Formula & Space group & System & Theory & Remark & Result \\
\hline
TiTc(100) contact to cubic GeTe(100) & - & - & r2SCAN+rVV10 with HSE06 band edges & this method failed a lab check: a barrier's change between two metals on one substrate & n-type Schottky barrier -0.134 eV; p-type Schottky barrier 0.416 eV \\
Er2Ta3Ir15 & P4/mmm & (113)-oriented surface & DFT-r2SCAN & - & workfunction 4.48 eV \\
TlBiS2(0001)/TlErS2(0001) junction & - & - & r2SCAN+rVV10 with HSE06 band edges & 4f levels left out & valence band step from TlErS2 to TlBiS2 0.0631 eV; conduction band step from TlErS2 to TlBiS2 -1.35 eV \\
MgTiO3(10−14) covered by Ta(110) & - & - & r2SCAN+rVV10 & this method failed a lab check: a work of adhesion's change between two substrates & ideal work of separation 2.05 J m⁻²; adhesion energy Wad (capped at twice the metal's surface energy) 2.05 J m⁻²; equilibrium contact angle 106 degrees \\